r²SCAN run on (010)-oriented monoclinic O6 Rh1 Sr1 Y2 surface (space group No. 14), O-terminated, with O, O and Y beneath, from the bulk band edges finished: electron affinity χ = 3.67 eV